Calculations on a free-standing (111) film of 5 cation layers cut from non-polar orthorhombic (Pbcn) Hf0.5Zr0.5O2 (indexed on a 4.9 × 5.7 × 5.2 Å cell, Hf and Zr in alternate planes, at +1.5% biaxial strain, bare) with one-shot HSE06 on r2SCAN+rVV10 orbitals and geometries (remark: this method missed its lab check; the k-mesh can miss a band edge) yield an ionisation energy from the bulk band edge (face with the higher vacuum level) of 8.43 eV and an ionization energy from the bulk VBM at the surface with the lower vacuum level of 8.32 eV.
With r2SCAN+rVV10, we obtain for an unsupported 8-cation-layer slab model of the (0001) surface of α-Al2O3 (corundum, R-3c) (4.8 x 4.8 x 13.0 Å reference cell for hkl, uncovered surfaces) (remark: not checked against measurements; the k-mesh can miss a band edge) an ionisation energy (mean of both faces) of 6.66 eV, an electron affinity averaged over both surfaces of 1.24 eV and a calculated Eg (counting any surface states) of 5.42 eV.
Calculations on a free-standing (001) film of 7 cation layers cut from polar orthorhombic (Pca21) HfO2 (polar axis c, bare, faces named by its polarization as cut) with HSE06 on r2SCAN+rVV10 geometries (remark: not checked against measurements; the film left that phase as it relaxed, and what it became depends on the search; the k-mesh can miss a band edge) yield an ionization energy (IE) of the surface toward which the polarization points of 8.15 eV, an IP (P⁻ surface) of 8.21 eV, an electron affinity χ of the positively poled surface of 2.84 eV, an EA of the negatively polarized surface of 2.91 eV and a calculated Eg (counting any surface states) of 5.30 eV.
With one-shot HSE06 on r2SCAN+rVV10 orbitals and geometries, we obtain for an unsupported 8-cation-layer ZrO2 (112) slab cleaved from the tetragonal P42/nmc phase (indices based on a 3.6 × 3.6 × 5.2 Å unit cell, Cl substituted for 1 O per 37 Å² on each face, 2 Cl per O removed) (remark: not checked against measurements; it may have no barrier to the lower form; only metastable; the k-mesh can miss a band edge) an ionisation energy (mean of both faces) of 8.96 eV, an electron affinity averaged over both surfaces of 3.92 eV and a calculated Eg (counting any surface states) of 5.04 eV.
Calculations on C2/m β-Ga2O3 as a free-standing (100) film of 6 cation layers (Miller indices referred to a 12.2 × 3.0 × 5.8 Å cell, 2×1 surface cell, 1 NH3 adsorbed per 35 Å² cell on each surface) with r2SCAN+rVV10 (remark: not checked against measurements; sensitive to the arrangement of H; the k-mesh can miss a band edge) yield an ionisation energy (mean of both faces) of 4.70 eV, an electron affinity averaged over both surfaces of 1.77 eV and a calculated Eg (counting any surface states) of 2.92 eV.
Calculations on a free-standing rutile (P42/mnm) GeO2(110) slab with 4 cation layers (1 adsorbed NH3 per face in a 2×1 cell (36 Å²)) with one-shot HSE06 on r2SCAN+rVV10 orbitals and geometries (remark: not checked against measurements; sensitive to the arrangement of H; the k-mesh can miss a band edge) yield an ionisation energy (mean of both faces) of 6.71 eV, an electron affinity averaged over both surfaces of 2.94 eV and a calculated Eg (counting any surface states) of 3.77 eV.
With one-shot HSE06 on r2SCAN+rVV10 orbitals and geometries, we obtain for a free-standing (0001) film of 4 cation layers cut from layered hexagonal (P63/mmc) AlN (3.3 x 3.3 x 4.1 Å reference cell for hkl, uncovered surfaces) (remark: this method missed its lab check; the k-mesh can miss a band edge) an ionisation energy from the bulk band edge (mean of both faces) of 5.57 eV.
With r2SCAN+rVV10, we obtain for an isolated ZnO(11-20) slab of 10 cation planes built from the P6_3mc wurtzite phase (29 Å² surface cell, 1 O swapped for NH on each of the top and bottom faces) (remark: the same calculation in HSE06 missed its lab check; sensitive to the arrangement of H; the k-mesh can miss a band edge) an ionisation energy from the bulk band edge (mean of both faces) of 5.41 eV.
Calculations on a free-standing (0001) film of 4 cation layers cut from hexagonal (P-3m1) La2O3 (Miller indices referred to a 3.9 × 3.9 × 6.1 Å cell, 2×2 surface cell, 3 H2O adsorbed per 53 Å² cell on each surface) with r2SCAN+rVV10 (remark: not checked against measurements; the film left that phase as it relaxed, and what it became depends on the search; the phase may yet survive in DFT; sensitive to the arrangement of H; the k-mesh can miss a band edge) yield an ionisation energy (mean of both faces) of 4.46 eV, an electron affinity averaged over both surfaces of 0.80 eV and a calculated Eg (counting any surface states) of 3.66 eV.
Calculations on a free-standing (001) film of 6 cation layers cut from monoclinic (P21/c) HfO2 (2×1 cell, bare, doped with 1 La for Hf and 1 interstitial H per 53 Å² cell, dopants in the middle layers) with r2SCAN+rVV10 (remark: not checked against measurements; the k-mesh can miss a band edge) yield a higher of the two faces' vacuum levels minus the valence band edge energy of 7.42 eV, an ionisation energy on the lower-vacuum-level side of 7.19 eV, an electron affinity (EA) at the higher-vacuum-level face of 3.36 eV, a lower-vacuum-level-side electron affinity of 3.14 eV and a calculated Eg (counting any surface states) of 4.06 eV.
With HSE06 on r2SCAN+rVV10 geometries, we obtain for a free-standing (001) film of 3 cation layers cut from anatase (I41/amd) TiO2 (bare) (remark: this method missed its lab check; the k-mesh can miss a band edge) an ionisation energy from the bulk band edge (mean of both faces) of 7.99 eV.